Simulation summary

compound & symmetry & method & result \\
\hline
monoclinic NbRuTe₂ & P2₁/c & r²SCAN+rVV10 & absolute value of eQV_zz/h at the niobium nucleus 96.2 MHz; highest Nb NQR frequency 15.6 MHz \\
Pt6Zn5Si & Immm & r2SCAN & Pt 5d PDOS at EF (states/eV/Pt atom) 0.14; Zn 3d PDOS at EF (states/eV/Zn atom) 0.007; Si 3p PDOS at EF (states/eV/Si atom) 0.28 \\